Compound	Space group	Functional	Quadrupole coupling size (Ca) [MHz]	Highest NQR line (Ca) [MHz]	Field gradient Vzz (Bi) [×10²¹ V/m²]	Field gradient's asymmetry (Bi)	Quadrupole coupling size (Bi) [MHz]	Highest NQR line (Bi) [MHz]
SrCaBiF2	I4mm	r²SCAN	0.566	0.121	-74.5	0.00	760	127